Calculated properties

formula  space group  functional  remark  result
LaNiIn intermetallic  Pnma, orthorhombic  DFT-r2SCAN  -  interband ε2 at 0.5 eV 43; interband ε2 at 0.75 eV 42; interband ε2 at 1 eV 41; interband ε2 at 1.25 eV 39; interband ε2 at 1.5 eV 27; interband ε2 at 2 eV 22
C₁₃H₂₄N₂O  P2/c, monoclinic  r2SCAN+rVV10 shifted to the HSE06 gap  -  refractive index n (λ → ∞) 1.62; ε∞ 2.62; n at 589 nm 1.63; zero-frequency electronic birefringence Δn(0) 0.074; 589 nm birefringence 0.079; Abbe number Vd 62
Sc₅As₂Se₂  Cmce, orthorhombic  DFT-r2SCAN  -  selenium 4p occupation number per atom 4.7; occupied Se 4p band centre relative to EF -5.05 eV
Y₄SbP₂  Cmcm, orthorhombic  r2SCAN+rVV10  metallic, and in good metals electrons carry most of the heat  bulk/shear modulus ratio 1.82; speed of sound (longitudinal) 5.22 km s⁻¹; transverse acoustic velocity 2.94 km s⁻¹; mean acoustic wave velocity 3.27 km s⁻¹; ΘD 329 K; minimum lattice thermal conductivity 0.71 W/mK
barium indium titanium sulfide Ba₂InTiS₅  Cmc2₁, orthorhombic  DFT-HSE06  -  computed direct band gap 2.41 eV
Si  P2₁/m, monoclinic  DFT-r2SCAN  -  smallest silicon–silicon separation d_min 2.28 Å
YIr₂Al₁₀ intermetallic  Cmcm, orthorhombic  DFT-r2SCAN  -  N(EF) including spin-orbit coupling 0.30 per eV per atom; binding energy per atom relative to free atoms (SOC included) 4.67 eV per atom
thallium beryllium vanadium fluoride TlBe₂VF₈  R-3, rhombohedral  r2SCAN+U  -  mh (∥ ab) 30 m_e